First-principles data

HSE06 run on baddeleyite-type HfO2, tungsten–barium complex (WHf–BaHf), charge +1, spin 1/2, about C1 symmetry, nucleus: W with 7 O at 1.79 to 2.25 Å, part of the defect, 4.68 Å from the atom with the most spin (remark: transition-metal guests' couplings missed their lab check; a lower, rearranged state exists; the PAW potential made test molecules' isotropic parts too large; the isotropic part lacks core polarization; in a test radical the isotropic part was over 25% off the all-electron value) finished: ¹⁸³W Fermi contact coupling a_iso = -0.20 MHz
r²SCAN ΔSCF on r²SCAN+rVV10 geometries run on α-cristobalite SiO2(101) surface with 4.9 single silanol groups per nm², surface O atom (bonded to Si, and to V of the adsorbate; 0.1 Å above the adsorbate-free surface's top heavy atom) beside the adsorbed product of the step O-VOCl2* + NH3 → O-VOCl(NH2)* + HCl (earlier: VOCl3 binds at O-H and loses Cl as HCl), at a coverage of 0.61/nm² (remark: its lab check passed, but had no case like this; the product may have lower forms) finished: O 1s binding energy (referenced to the vacuum level of the adsorbate-free surface, calibrated to one measured line) = 537.52 eV, O 1s relative binding energy (substrate line set to zero) = -0.45 eV, initial-state component of the O 1s binding energy shift with respect to the substrate line = 0.42 eV, ΔBE_final(O 1s) vs. substrate peak = -0.87 eV